DFT results

- Th$_5$GeAs$_4$ [Immm, #71], (1 0 3) face: DFT (r2SCAN) surface formation energy 1.12 J m-2
- In$_5$Se$_8$ [F$\bar{4}$3m, #216], (2 1 0) face: DFT (r2SCAN) (remark: perhaps lowered by a distortion) surface formation energy 0.15 J m-2
- ReCs$_3$O$_4$ [I$\bar{4}$2m, #121], (1 1 2) face: r2SCAN+rVV10 surface formation energy 0.39 J m-2
- SnCo$_4$Mn$_3$ [I4/mmm, #139], (1 1 2) face: DFT (r2SCAN) surface formation energy 1.86 J m-2
- γ-iron(III) oxyhydroxide [Cmcm, #63], (1 5 0) face: r2SCAN+U (remark: perhaps lowered by a distortion) surface formation energy 0.61 J m-2; vs observed: FeO2H (lepidocrocite (γ), Cmcm): mean surface energy 0.62 J/m² (surface enthalpy, unhydrated surface)
- HoPdZn [P-62m], (11-20) surface: DFT (r2SCAN) surface formation energy 1.30 J m-2
- HgSb$_2$ [P$\bar{3}$m1, #164], (0001) face: r2SCAN+rVV10 surface formation energy 0.44 J m-2
- Co$_8$Hf$_3$Sc [R3m, #160], (01$\bar{1}$5) face: DFT (r2SCAN) surface formation energy 2.47 J m-2
- Ta2Ru [I4/mmm], (110) surface: DFT (r2SCAN) surface formation energy 2.71 J m-2
- Bi$_4$Ca$_3$Sr$_2$ [P2$_1$/c, #14], (1 0 0) face: r2SCAN+rVV10 surface formation energy 0.69 J m-2
- Ni$_7$Re [Fm$\bar{3}$m, #225], (1 1 1) face: DFT (r2SCAN) surface formation energy 2.22 J m-2
- In$_4$As$_3$P [P$\bar{4}$3m, #215], (2 1 1) face: r2SCAN+rVV10 surface formation energy 0.94 J m-2